gaseous BCl2(OiPr), name: dichloro(isopropoxy)borane by G0W0@ωB97X-D3(BJ)//ωB97X-D3(BJ) (remark: not checked against measurements) -> binding energy of occupied level 16 (counted from the highest, with levels of like energy grouped) 20.5 eV, binding energy of occupied level 17 (counted from the highest, with levels of like energy grouped) 23.0 eV, binding energy of occupied level 18 (counted from the highest, with levels of like energy grouped) 25.4 eV, binding energy of occupied level 19 (counted from the highest, with levels of like energy grouped) 25.4 eV, binding energy of occupied level 20 (counted from the highest, with levels of like energy grouped) 26.1 eV, binding energy of occupied level 21 (counted from the highest, with levels of like energy grouped) 32.5 eV